Simulation summary

formula & system & method & remark & reaction energy E$_{rxn}$, non-interacting separate adsorbates [eV] \\
\hline
reaction Ru(EtCp)(dmpd)* → Ru(cyclo[C(CHCH3)CHCHCHCH])(dmpd)* + H* on Ru(10-11) & dmpd: 2,4-dimethylpentadienyl & RPBE//rev-vdW-DF2 & this method puts whole depositions too far uphill; close to its periodic image, so may depend on the cell's size & -1.83 \\
Mo(C$_{2}$H$_{5}$)F$_{2}$* dissociation to Mo(C$_{2}$H$_{5}$)F* + F* at the (110) surface of molybdenum & - & optB88-vdW//rev-vdW-DF2 & this method puts whole depositions too far uphill & -0.43 \\